First-principles data

At the PBEsol level, the band of the rock of SiH2 bonded to two Ge (one mode per cell) at the reacting site after the step SiH2(g) → SiH2* (at the two atoms of one dimer (bare Ge and bare Ge)) on clean Si(001)-(2×1) surface (computational cell 2.4 nm² in area) (remark: the product may have lower forms) shows a harmonic frequency of 361 cm-1.
At the PBEsol level, the band of the Mo-O stretch of O bonded to Mo (mixed with the twist of NH2 bonded to Al and Mo; bend of NH bonded to three Al; the lower in wavenumber of 2 such; one mode per cell) at the reacting site after the step N-H* + MoO2Cl2 → N-MoO2Cl* + HCl on AlN(101̄0) with 1 ML NH₂ atop surface Al and 1 ML H atop surface N (one per site) (computational cell 0.9 nm² in area) (remark: the product may have lower forms) shows a harmonic frequency of 875 cm-1.
At the ωB97X-D3(BJ) level, gaseous InClI (name: chloroiodoindium) shows a vibrational wavenumber in the harmonic approximation (mode 1 out of 3, lowest first) of 70 cm-1, a vibrational wavenumber in the harmonic approximation (mode 2 out of 3, lowest first) of 206 cm-1 and a vibrational wavenumber in the harmonic approximation (mode 3 out of 3, lowest first) of 354 cm-1.
At the rev-vdW-DF2 level, the band of the umbrella of CH3 bonded to C (2 modes per cell) at the reacting site after the step O-H* + Hf(MeCp)2Me(OMe) → O-Hf(MeCp)2(OMe)* + CH4 on hydroxylated α-Al₂O₃(0001) slab bearing 15.3 bridging OH per square nanometer of surface (computational cell 1.4 nm² in area) (remark: such values missed their lab check in r2SCAN+rVV10; the product may have lower forms) shows an ω_harm (intensity-weighted mean) of 1354 cm-1.
At the ωB97X-D3(BJ) level, gaseous ZrI2⁺ (doublet, cation of: zirconium diiodide) shows a vibrational wavenumber in the harmonic approximation (mode 1 out of 3, lowest first) of 55 cm-1, a vibrational wavenumber in the harmonic approximation (mode 2 out of 3, lowest first) of 272 cm-1 and a vibrational wavenumber in the harmonic approximation (mode 3 out of 3, lowest first) of 311 cm-1.
According to rev-vdW-DF2, the band of the antisymmetric Si-O stretch of O bonded to two Si (one mode per cell) at the reacting site after the step O-H* + SiPh(OMe)3 → O-SiPh(OMe)2* + MeOH on OH-terminated α-cristobalite SiO₂(101) with 4.9 single Si-OH groups per nm² (computational cell 1.6 nm² in area) (remark: such values missed their lab check in r2SCAN+rVV10; the product may have lower forms) has a harmonic frequency of 1123 cm-1.
According to HSE06 at r2SCAN's lattice, an aluminum–nitrogen defect pair (Al_Ga–Nᵢ) in gallium mononitride (charge -1, C1 symmetry, local vibrational mode: the highest of 8) has a harmonic vibrational frequency of 1117 cm-1.
According to ωB97X-D3(BJ), gaseous RhCl2Br⁻ (quartet, anion of: bromodichlororhodium) (remark: a ground state's spin is unsure) has a vibrational wavenumber in the harmonic approximation (mode 1 out of 6, lowest first) of 60 cm-1, a vibrational wavenumber in the harmonic approximation (mode 2 out of 6, lowest first) of 72 cm-1, a vibrational wavenumber in the harmonic approximation (mode 3 out of 6, lowest first) of 77 cm-1, a vibrational wavenumber in the harmonic approximation (mode 4 out of 6, lowest first) of 222 cm-1, a vibrational wavenumber in the harmonic approximation (mode 5 out of 6, lowest first) of 307 cm-1 and a vibrational wavenumber in the harmonic approximation (mode 6 out of 6, lowest first) of 321 cm-1.
At the HSE06 at r2SCAN's lattice level, interstitial silicon (Siᵢ) in 4H-carborundum (4H polytype, charge -2, C1 symmetry, local vibrational mode: the 3rd highest of 4 found about its light atoms, in a phonon gap) (remark: its lab check passed, but had no case like this; further local modes may be missing) shows a harmonic vibrational frequency of 721 cm-1.
According to RPBE at r2SCAN's lattice, a carbon–scandium defect pair (CO–ScHf) in monoclinic hafnium dioxide in P2₁/c (charge +2, at a 3-fold site of O, C1 symmetry, local vibrational mode: the 2nd highest of 2, mainly a stretch of O-C) (remark: its lab check passed, but had no case like this; may lie within the host's longitudinal optical band) has a harmonic vibrational frequency of 858 cm-1.
According to HSE06 at r2SCAN's lattice, interstitial H next to interstitial O in zinc-blende SiGe in F-43m (an ordered alloy, charge -1, Cs symmetry, local vibrational mode: the 2nd highest of 8, shared by the defect's O and H) has a harmonic vibrational frequency (64-site supercell, single k-point) of 956 cm-1.
At the PBEsol at r2SCAN's lattice level, N on O's site next to N on O's site in Cu2O in Pn-3m (charge -1, D2d symmetry, local vibrational mode: the highest of 3, 2-fold degenerate) (remark: its lab check passed, but had no case like this) shows a harmonic vibrational frequency of 695 cm-1.
According to PBEsol at r2SCAN's lattice, an interstitial nitrogen atom (Nᵢ) in zinc monoxide (charge 0, Cs symmetry, local vibrational mode: the 2nd highest of 3, an asymmetric Zn-N-Zn stretch) (remark: its lab check passed, but had no case like this) has a harmonic vibrational frequency of 679 cm-1.
At the RPBE at r2SCAN's lattice level, a scandium–hydrogen defect pair (Sc_Hf–Hᵢ) in hafnium zirconate in Pc (polar orthorhombic phase, Hf and Zr in alternate (001) planes, charge -2, C1 symmetry, local vibrational mode: the highest of 3) shows a harmonic vibrational frequency of 1534 cm-1.
According to rev-vdW-DF2, the band of the in-plane vibration of H bonded to three Ru (the lower in wavenumber of 2 such; one mode per cell) at the reacting site before the step OMe* + H* → MeOH (earlier: MeOH dissociates at a bond to H) on bare (0001)-oriented Ru (computational cell 1.0 nm² in area) (remark: such values missed their lab check in r2SCAN+rVV10) has a harmonic frequency of 744 cm-1.
At the HSE06 at r2SCAN's lattice level, a carbon–magnesium defect pair (CO–MgZr) in m-zirconium oxide (charge +4, at a 3-fold site of O, C1 symmetry, local vibrational mode: the highest of 3) (remark: its lab check passed, but had no case like this) shows a harmonic vibrational frequency of 1665 cm-1.